First-principles data

formula; space group; theory; mean energy of a set of vacancies with the RPA's correction [eV]
FeAl (iron monoaluminide); P4/mmm; r2SCAN with the RPA's correction; 1.26
Ni3Si; Pm-3m; r2SCAN with the RPA's correction; 1.50
NiAs-type platinum monobismuthide; P63/mmc; r2SCAN with the RPA's correction; 1.36
D022 Pd3Ta; I4/mmm; r2SCAN with the RPA's correction; 2.01